Simulation summary

Task: estimate the LDA on r2SCAN+rVV10 geometries result for a freestanding (101)-oriented tetragonal ZrO2 (P42/nmc) thin film with a thickness of 6 cation layers (indexed to 3.6 Å × 3.6 Å × 5.2 Å, 2 H2O adsorbed on either face, 1 Sr for Zr with 1 O vacancy per 45 Å² of cell area, dopants mid-slab) (remark: not checked against measurements; includes a rearrangement of a face).
Answer: solution energy (taking up rock-salt SrO and giving off monoclinic ZrO2) 0.264 eV per Sr

Q: What does LDA on r2SCAN+rVV10 geometries give for a freestanding (101)-oriented tetragonal Hf0.5Zr0.5O2 (P42/nmc) thin film with a thickness of 6 cation layers (indexed on a 3.6 × 3.6 × 5.2 Å cell, Hf and Zr in alternate planes, with 2 H2O taken up on each face, doped with 1 Sr for Hf and 1 O vacancy per 45 Å² cell, dopants in the middle layers) (remark: not checked against measurements)?
A: The solution energy (taking up rock-salt SrO and giving off monoclinic HfO2) is -0.110 eV per Sr.